DFT results

Nb2Mn3Pt [R-3m] by r²SCAN -> mean Bader charge (Nb) 0.83 e, mean Bader charge (Mn) 0.07 e, mean Bader charge (Pt) -1.88 e
Rb2Ag2PaTe4 [C2/m] by r2SCAN+rVV10 -> mean Bader charge (Rb) 0.78 e, mean Bader charge (Ag) 0.09 e, mean Bader charge (Pa) 1.92 e, mean Bader charge (Te) -0.92 e